Computed values

reduced-density amorphous InGaZnO$_4$ (ρ = 5.24 g cm⁻³), Zn atom (bonded to 4 O; to 5 O without the defect; 2.33 Å from the defect) at an O vacancy holding one H (charge -1; as H on metal; the missing O was bonded to 2 In and 2 Zn; nearest metals Zn at 2.1 Å, In at 2.2 Å, In at 2.3 Å, Zn at 2.3 Å and Ga at 3.4 Å) / HSE06 on r²SCAN geometries (remark: such values missed their lab check; a learned potential made the glass; it may ionize in a larger cell; metals trap two of the electrons, and in HSE06 such forms are almost never as stable as charge +1) / C_Q (e²qQ/h) of ⁶⁷Zn -29.3 MHz